Co5ZnO8 (F-43m) by PBE+U → formation energy -1.46 eV/atom
tetragonal PbGeSe2 (P4/mmm) by DFT-PBE → formation energy -0.32 eV/atom
tetragonal RbCd2AsSe (I-4m2) by DFT (LDA) → formation energy -0.38 eV/atom
hexagonal Sc2BiAlO6 (P-6m2) by SevenNet-l3i5+D3(BJ) (machine-learned potential) → formation energy -2.61 eV/atom